{"compound": "ThOTe", "space_group": "P4/nmm", "method": "r²SCAN+rVV10", "density [g/cc]": 9.58, "ΔE vs. competing phases [meV atom⁻¹]": -97, "cohesion energy [eV atom⁻¹]": 6.86, "measured": "density = 9.72 g/cm³ (PbFCl type, X-ray density, X-ray diffraction)"}
{"compound": "SrMgMnBi2", "space_group": "P-3m1", "method": "r2SCAN", "density [g/cc]": 6.24, "ΔE vs. competing phases [meV atom⁻¹]": 9, "cohesion energy [eV atom⁻¹]": 2.87}
{"compound": "LiTlCoS2", "space_group": "Cccm", "method": "r2SCAN", "density [g/cc]": 5.38, "ΔE vs. competing phases [meV atom⁻¹]": 28, "cohesion energy [eV atom⁻¹]": 3.62}
{"compound": "CsCu2F7", "space_group": "Pmc21", "method": "r2SCAN", "density [g/cc]": 4.61, "ΔE vs. competing phases [meV atom⁻¹]": 14, "cohesion energy [eV atom⁻¹]": 3.44}
{"compound": "FeVO3", "space_group": "P-1", "method": "r²SCAN+U", "density [g/cc]": 4.64, "ΔE vs. competing phases [meV atom⁻¹]": 37}
{"compound": "Er2Te4O11", "space_group": "C2/c", "method": "r2SCAN", "density [g/cc]": 7.00, "ΔE vs. competing phases [meV atom⁻¹]": -11}
{"compound": "NaBa2Te3", "space_group": "C2/m", "method": "r²SCAN+rVV10", "density [g/cc]": 4.53, "ΔE vs. competing phases [meV atom⁻¹]": 162, "cohesion energy [eV atom⁻¹]": 3.71}
{"compound": "Cs2NiSb2", "space_group": "Cmcm", "method": "r2SCAN", "density [g/cc]": 4.96, "ΔE vs. competing phases [meV atom⁻¹]": 26, "cohesion energy [eV atom⁻¹]": 2.69}